First-principles data

WMoS2O2 [Cmmm] | PET-MAD-S 1.6 (machine-learned potential) | cell volume per atom: 14 Å3/atom
BiSbSeTe2 [R3m], sheet, 1 layer | PBE+D3(BJ) (remark: doubtful) | VBM depth below vacuum: 5.0 eV
tetragonal ordered Mg$_{0.6}$Zn$_{0.4}$O [No. 139], neutral point defect $\mathrm{Zn_{Mg}}$ (site 2 of 2), supercell size: 50 atoms, reference: pure elements | DFT (PBEsol) | ΔE$_{f}$: 2.8 eV
HfSTe, 2D sheet, in-plane strain ε$_{xx}$ = ε$_{yy}$ = +2% | DFT (PBEsol) (remark: doubtful) | CBM depth below vacuum: 4.7 eV
hexagonal VNbN$_{2}$ [No. 174] | r²SCAN+D3(BJ)-ATM | electronic DOS in a window of about ±0.4 eV centered on the Fermi energy: 0.139 states/eV per atom
PtZrS$_{2}$Se$_{2}$, 2D sheet | SCAN (remark: doubtful) | VBM depth below vacuum: 6.1 eV
RuFe2Ni [P4/mmm], (110) surface, 4.2 Å film | DFT (PBE) | vacuum work function: 4.7 eV
FeCo, (010)-oriented film, parent-cubic {110} orientation, with a thickness of about 12 Å | DFT (PBEsol) | cell parameter a: 2.779 Å | cell parameter along the b axis: 3.939 Å | mean nearest-neighbour distance: 2.390 Å | geometric thickness (center to center of the outermost atoms): 10.04 Å
ScInGaAlSe6 [R3] | PET-OMAD-S (machine-learned potential) | E$_{form}$: -0.8 eV per atom
orthorhombic ordered In$_{0.5}$Ga$_{0.5}$P$_{0.75}$As$_{0.25}$ [No. 38] | DFT (r2SCAN) | calculated electronic band gap: 1.0 eV
monoclinic ordered Bi$_{2}$S$_{0.5}$Se$_{2.5}$ [No. 12] | HSE06@PBE | calculated electronic band gap: 0.5 eV
ZnZrHf, (110)-oriented film, about 9 Å thick, with cadmium in place of the outermost zinc | DFT (LDA) | vacuum work function: 4.5 eV
24R-SiC [R3m], N substituting for C (site 5 of 8), 4.17% N | GFN1-xTB (tight binding) | calculated maximum bandgap in the neighbourhood of the Fermi energy: 1.963 eV | calculated highest occupied to lowest unoccupied eigenvalue gap: 0.000 eV [experimental value: undoped SiC (24R, R3m): band gap 2.73 eV (indirect, exciton energy gap (exciton binding energy not added), low temperature, optical absorption and luminescence)]
WMoS2Se2 [P-6m2], Ga substituting for W, 1 in 4 | PET-OMat-S+D3(BJ) (machine-learned potential) | substitution energy: 3.6 eV
hcp hafnium(10-10) slab, 5.5 Å thick | DFT (PBEsol) | E$_{surf}$: 2.0 J/m²
alpha-aluminum fluoride [No. 167], neutral point defect $\mathrm{F_{i}}$, aluminum-rich, 32 atoms/cell | SevenNet-l3i5 (machine-learned potential) | ΔE$_{f}$: 6.2 eV